Simulation summary

intermetallic BeAlCo$_{2}$ [No. 225] | PBEsol | volume per atom 9.9 Å^3/atom
manganese zinc sulfide MnZnS$_{2}$, film, in (110) orientation,, ≈7-Å-thick layer, film plane {100} in the underlying cubic frame, outermost Mn exchanged for Sn | LDA | avg. NN distance r$_{NN}$ 2.471 angstrom | vertical distance between the top and bottom atoms 7.148 angstrom | distance from a substituted site to the nearest host atom in the film 2.682 angstrom